## gaseous SiH3CH2SiH2Me, name: 1,3-disilabutane
ωB97M-V//ωB97X-D3(BJ) results
ΔE_relax (cation, neutral geometry → cation geometry): -1.01 eV

## gaseous InF2(OH), name: difluoro(hydroxo)indium
ωB97M-V//ωB97X-D3(BJ) results
ΔE_relax (cation, neutral geometry → cation geometry): -1.10 eV
anion relaxation energy (E_relaxed − E_neutral geometry): -1.05 eV